We ran RPBE//rev-vdW-DF2 on CH on Ir(111) with 3.9 preadsorbed N atoms per nm² (slab cell with a surface area of 1.03 nm²) (remark: the same calculation in rev-vdW-DF2 missed its lab check on clean surfaces) and found that its ΔE_form (ref. CH₄(g) and H₂(g)) is 1.24 eV and its adsorption energy penalty vs. the clean surface (positive = weaker binding) is 0.42 eV.
We ran RPBE//rev-vdW-DF2 on Cu(P(CH3)3)Cp adsorbed on Al/Cu-terminated θ-CuAl2(101) (remark: the same calculation in rev-vdW-DF2 missed its lab check; a bond is so stretched that an adsorbate may be little more than its pieces; some starts fell apart, so it may be short-lived) and found that its formation energy (against Cu(P(CH3)3)Cp(g)) is -0.32 eV and its ΔE_f [Cu(s), CH₄(g), PH₃(g), H₂(g) reference] is 8.27 eV.
We ran rev-vdW-DF2 on CH2OH adsorbed on Ru(10-15) precovered with 1.2 dmpd per nm² (1.69 nm² cell, dmpd: 2,4-dimethylpentadienyl) (remark: this method missed its lab check on clean surfaces) and found that its E_form (ref. CH₄(g), H₂O(g), H₂(g)) is 0.52 eV.
We ran r²SCAN+rVV10//rev-vdW-DF2 on cyclic C(O)CCH₂CHCHCCHCH adsorbed on the Rh(100) surface (remark: the same calculation in rev-vdW-DF2 missed its lab check) and found that its E_form (ref. H₂O(g), CH₄(g), H₂(g)) is 8.46 eV.